DFT results

[PBEsol0+SOC] HgMg4Te5 (R3m, no. 160): calculated minimum vertical band gap = 1.865 eV
[MGGAC] LaFClI (R3m, no. 160), biaxially strained by +1.5% in the (0001) plane, cell otherwise fixed: calculated minimum vertical band gap = 3.834 eV
[rVV10] Hf2S3Se (Pm, no. 6), (100) biaxial strain, ε = -0.75%: calculated minimum vertical band gap = 0.918 eV
[DFT-HSE06] GaAlN2 (R-3m), +3% shear strain between [0001] and [1-100]: calculated minimum vertical band gap = 4.003 eV
[DFT-r2SCAN] ZnMgTe2 (P-4m2, no. 115), biaxially strained by +1.5% in the (100) plane, cell otherwise fixed: calculated minimum vertical band gap = 1.947 eV
[DFT-PBEsol] GaInCu2O4 (P-6m2, no. 187): calculated minimum vertical band gap = 0.903 eV
[HISS+SOC] Y2SeO5 (Aem2, no. 39), fixed Bi2SeO5 cell: calculated minimum vertical band gap = 6.041 eV
[DFT-PBEsol] AlIn2ScN4 (Amm2, no. 38), under an applied pressure of 15 GPa: calculated minimum vertical band gap = 1.667 eV